At the r2SCAN level, the Hf_Al–O_i complex in alpha-aluminum(III) oxide (in its lowest form at each charge) (remark: not checked against measurements) shows a charge-state +1 relaxation volume, Fermi level pinned to the valence band edge of 19.4 Å3, a relaxation volume for q = +1, E_F at the CBM of 27.4 Å3, a dΔE_f/dε for (001) in-plane biaxial strain (positive in tension), q = +1, ε_F = 0 at the VBM of -450 meV/%, a strain derivative of the defect formation energy for uniaxial stress along [100] (tensile strain positive), charge state +1, E_F at the VBM, minimum over defect orientations of -294 meV/% and a strain coefficient of the formation energy (tension positive) for uniaxial loading along [100] with free lateral relaxation, most positive over orientations, charge +1, Fermi level at E_V of -42 meV/%. According to HSE06, Cr_i in sphalerite (zinc monosulfide) (in the lowest form on its migration path) (remark: not checked against measurements) has a charge-state +1 relaxation volume, Fermi level pinned to the valence band edge of 16.8 Å3 and a relaxation volume for q = +1, E_F at the CBM of 27.0 Å3. According to r2SCAN, the V_Ti–Cl complex in AlNTi2 in P6_3/mmc, #194 (Cl next to 3 Ti, one Al atom moved from its own site to a site of Ti) (remark: rough, from a coarse k-mesh) has a defect relaxation volume of 3.1 Å3. According to DD-r2SCAN, the Sr_La–Sr_La complex in rhombohedral lanthanum aluminium oxide in R-3c, #167 (in its lowest form at each charge) (remark: rough, as the host's stress is far from linear; depends on the cell's size; not checked against measurements) has a relaxation volume in charge state 0 of 5.2 Å3, a formation energy sensitivity to equibiaxial tensile strain in the (001) plane for the defect with charge 0, ∂E_form/∂ε of -47 meV/%, a strain derivative of the defect formation energy for uniaxial stress along [100] (tensile strain positive), charge state 0, minimum over defect orientations of -34 meV/% and a strain derivative of the defect formation energy for uniaxial stress along [100] (tensile strain positive), charge state 0, maximum over defect orientations of 7 meV/%. According to HSE06, a vacancy of Be next to a vacancy of Be in wurtzite BeO in P63mc (in its lowest form at each charge) (remark: not checked against measurements) has a charge-state -2 relaxation volume, Fermi level pinned to the valence band edge of 7.2 Å3, a relaxation volume for q = -2, E_F at the CBM of -8.9 Å3, a dΔE_f/dε for (001) in-plane biaxial strain (positive in tension), q = -2, ε_F = 0 at the VBM of -243 meV/%, a strain derivative of the defect formation energy for uniaxial stress along [100] (tensile strain positive), charge state -2, E_F at the VBM, minimum over defect orientations of -99 meV/% and a strain coefficient of the formation energy (tension positive) for uniaxial loading along [100] with free lateral relaxation, most positive over orientations, charge -2, Fermi level at E_V of -84 meV/%. According to DD-r2SCAN, the C_O–Sr_Hf complex in HfZrO4 (hafnium zirconate) in Pc, #7 (an ordered alloy, in its lowest form at each charge) (remark: not checked against measurements) has a charge-state -2 relaxation volume, Fermi level pinned to the valence band edge of 18.3 Å3, a relaxation volume for q = -2, E_F at the CBM of 14.0 Å3, a dΔE_f/dε for (001) in-plane biaxial strain (positive in tension), q = -2, ε_F = 0 at the VBM of -227 meV/% and a slope of defect formation energy vs. tensile strain, uniaxial stress along [100], charge -2, Fermi level at the valence band edge of -72 meV/%. At the DD-r2SCAN level, Si on In's site next to a vacancy of In in zinc-blende InP in F-43m (in its lowest form at each charge) shows a charge-state -1 relaxation volume, Fermi level pinned to the valence band edge of -32.6 Å3, a relaxation volume for q = -1, E_F at the CBM of -46.6 Å3, a min. slope of formation energy vs. (001) biaxial tensile strain across orientational variants of the defect, q = -1, E_F = VBM of 105 meV/%, a biaxial strain coefficient of the defect formation energy ((001) plane, tensile positive), highest value over all orientations, charge state -1, Fermi energy at the valence-band edge of 149 meV/%, a strain derivative of the defect formation energy for uniaxial stress along [110] (tensile strain positive), charge state -1, E_F at the VBM, minimum over defect orientations of 27 meV/% and a strain coefficient of the formation energy (tension positive) for uniaxial loading along [110] with free lateral relaxation, most positive over orientations, charge -1, Fermi level at E_V of 90 meV/%. According to DD-r2SCAN, the Mg_Hf–S_O complex in monoclinic hafnium(IV) oxide in P2_1/c, #14 (in its lowest form at each charge) (remark: not checked against measurements) has a charge-state +2 relaxation volume, Fermi level pinned to the valence band edge of 6.1 Å3, a relaxation volume for q = +2, E_F at the CBM of 8.6 Å3, a dΔE_f/dε for (001) in-plane biaxial strain (positive in tension), q = +2, ε_F = 0 at the VBM of -148 meV/% and a slope of defect formation energy vs. tensile strain, uniaxial stress along [100], charge +2, Fermi level at the valence band edge of -7 meV/%. According to r2SCAN, C_i in Ta2N (tantalum heminitride) in P-31m, #162 (most stable site, C takes a site of N and pushes that atom out, C next to 6 Ta, host N displaced off the lattice sites) (remark: rough, from a coarse k-mesh) has a defect relaxation volume of 4.1 Å3. According to DD-r2SCAN, the Pt_Si–Sn_Si complex in diamond cubic elemental silicon in Fd-3m, #227 (in its lowest form at each charge) has a charge-state +1 relaxation volume, Fermi level pinned to the valence band edge of 10.4 Å3, a relaxation volume for q = +1, E_F at the CBM of 7.6 Å3, a min. slope of formation energy vs. (001) biaxial tensile strain across orientational variants of the defect, q = +1, E_F = VBM of -123 meV/%, a biaxial strain coefficient of the defect formation energy ((001) plane, tensile positive), highest value over all orientations, charge state +1, Fermi energy at the valence-band edge of -60 meV/%, a strain derivative of the defect formation energy for uniaxial stress along [110] (tensile strain positive), charge state +1, E_F at the VBM, minimum over defect orientations of -108 meV/% and a strain coefficient of the formation energy (tension positive) for uniaxial loading along [110] with free lateral relaxation, most positive over orientations, charge +1, Fermi level at E_V of -8 meV/%. According to HSE06, the Al_Si–P_Si complex in zircon-type ZrSiO4 (in its lowest form at each charge) (remark: not checked against measurements) has a charge-state +1 relaxation volume, Fermi level pinned to the valence band edge of 3.6 Å3 and a relaxation volume for q = +1, E_F at the CBM of 8.0 Å3. According to r2SCAN, the Ca_Ga–Mn_Ga complex in α-gallium mononitride (in its lowest form at each charge) (remark: not checked against measurements) has a relaxation volume in charge state 0 of 9.8 Å3, a formation energy sensitivity to equibiaxial tensile strain in the (001) plane for the defect with charge 0, ∂E_form/∂ε of -258 meV/%, a strain derivative of the defect formation energy for uniaxial stress along [100] (tensile strain positive), charge state 0, minimum over defect orientations of -114 meV/% and a strain derivative of the defect formation energy for uniaxial stress along [100] (tensile strain positive), charge state 0, maximum over defect orientations of -73 meV/%. According to DD-r2SCAN, Zn on In's site next to a vacancy of In in bixbyite In2O3 in Ia-3 (in its lowest form at each charge) (remark: not checked against measurements) has a charge-state -1 relaxation volume, Fermi level pinned to the valence band edge of -1.5 Å3 and a relaxation volume for q = -1, E_F at the CBM of -7.2 Å3. At the HSE06 level, Cd_Ga in monoclinic gallium sesquioxide (in its lowest form at each charge) (remark: not checked against measurements) shows a charge-state -1 relaxation volume, Fermi level pinned to the valence band edge of 11.7 Å3, a relaxation volume for q = -1, E_F at the CBM of 4.3 Å3, a dΔE_f/dε for (001) in-plane biaxial strain (positive in tension), q = -1, ε_F = 0 at the VBM of -207 meV/% and a slope of defect formation energy vs. tensile strain, uniaxial stress along [100], charge -1, Fermi level at the valence band edge of -44 meV/%. According to DD-r2SCAN, the Si_La–Zr_La complex in hexagonal lanthanum sesquioxide (in its lowest form at each charge) (remark: not checked against measurements) has a charge-state +2 relaxation volume, Fermi level pinned to the valence band edge of -8.0 Å3, a relaxation volume for q = +2, E_F at the CBM of -7.1 Å3, a dΔE_f/dε for (001) in-plane biaxial strain (positive in tension), q = +2, ε_F = 0 at the VBM of 464 meV/%, a strain derivative of the defect formation energy for uniaxial stress along [100] (tensile strain positive), charge state +2, E_F at the VBM, minimum over defect orientations of 87 meV/% and a strain coefficient of the formation energy (tension positive) for uniaxial loading along [100] with free lateral relaxation, most positive over orientations, charge +2, Fermi level at E_V of 90 meV/%. At the HSE06 level, the N_O–Li_i complex in zincite (zinc monoxide) (in its lowest form at each charge) (remark: not checked against measurements) shows a charge-state +1 relaxation volume, Fermi level pinned to the valence band edge of 7.6 Å3, a relaxation volume for q = +1, E_F at the CBM of 10.1 Å3, a dΔE_f/dε for (001) in-plane biaxial strain (positive in tension), q = +1, ε_F = 0 at the VBM of -120 meV/%, a strain derivative of the defect formation energy for uniaxial stress along [100] (tensile strain positive), charge state +1, E_F at the VBM, minimum over defect orientations of -35 meV/% and a strain coefficient of the formation energy (tension positive) for uniaxial loading along [100] with free lateral relaxation, most positive over orientations, charge +1, Fermi level at E_V of -33 meV/%. According to HSE06, the Al_Si–P_Si complex in β-carborundum (in its lowest form at each charge) (remark: not checked against measurements) has a relaxation volume in charge state 0 of 0.9 Å3, a minimum dE_f/dε over defect orientations for biaxial tensile strain in the (001) plane, charge state 0 of -25 meV/%, a max. slope of formation energy vs. (001) biaxial tensile strain across orientational variants of the defect, charge 0 of -12 meV/%, a strain derivative of the defect formation energy for uniaxial stress along [110] (tensile strain positive), charge state 0, minimum over defect orientations of -16 meV/% and a strain derivative of the defect formation energy for uniaxial stress along [110] (tensile strain positive), charge state 0, maximum over defect orientations of -7 meV/%. At the DD-r2SCAN level, the Mg_B–V_N complex in cubic boron nitride (in its lowest form at each charge) (remark: not checked against measurements) shows a relaxation volume in charge state 0 of 5.8 Å3, a formation energy sensitivity to equibiaxial tensile strain in the (001) plane for the defect with charge 0, ∂E_form/∂ε of -232 meV/%, a strain derivative of the defect formation energy for uniaxial stress along [110] (tensile strain positive), charge state 0, minimum over defect orientations of -130 meV/% and a strain derivative of the defect formation energy for uniaxial stress along [110] (tensile strain positive), charge state 0, maximum over defect orientations of -104 meV/%. At the r2SCAN level, B_i in PtAl2 (platinum dialuminide) in Fm-3m, #225 (most stable site, B takes a site of Pt and pushes that atom out, B next to 8 Al, host Pt displaced off the lattice sites) (remark: rough, from a coarse k-mesh) shows a defect relaxation volume of -5.4 Å3. At the DD-r2SCAN level, the F_O–In_Sn complex in cassiterite (tin(IV) oxide) (in its lowest form at each charge) (remark: not checked against measurements) shows a charge-state +1 relaxation volume, Fermi level pinned to the valence band edge of 5.5 Å3 and a relaxation volume for q = +1, E_F at the CBM of 14.1 Å3. At the r2SCAN level, He hopping between interstitial positions in RhSi (rhodium monosilicide) in Pnma, #62 (on the way He takes a site of Si and pushes that atom out, at the highest saddle for diffusion along [010], He next to 4 Si and 5 Rh, host Si displaced off the lattice sites) (remark: rough, from a coarse k-mesh) shows a defect relaxation volume of 9.9 Å3. At the HSE06 level, interstitial Al in HfSiO4 in I41/amd (in the lowest form on its migration path) (remark: a rival form or path lies close; not checked against measurements) shows a charge-state +1 relaxation volume, Fermi level pinned to the valence band edge of 12.3 Å3 and a relaxation volume for q = +1, E_F at the CBM of 16.3 Å3. At the r2SCAN level, O hopping between interstitial positions in ZrC (zirconium(IV) carbide) in Fm-3m, #225 (at rest O takes a site of C and pushes that atom out, at the highest saddle for diffusion in three dimensions, O next to 1 C) (remark: rough, from a coarse k-mesh) shows a defect relaxation volume of 11.0 Å3. According to HSE06, the Al_Si–H_i complex in Si2N2O (disilicon dinitride oxide) in Cmc2_1, #36 (in its lowest form at each charge) (remark: not checked against measurements) has a relaxation volume in charge state 0 of 4.5 Å3, a formation energy sensitivity to equibiaxial tensile strain in the (001) plane for the defect with charge 0, ∂E_form/∂ε of -69 meV/% and a ∂E_form/∂ε for [100] uniaxial loading with free lateral relaxation, tensile strain positive, charge 0 of -33 meV/%.